MoRa3N4 (Pbca) by r2SCAN => atomic volume 23.1 Å³ per atom
(110) Cu2Te3 surface (C2/m) by optB86b-vdW => surface energy per unit area 0.47 J/m^2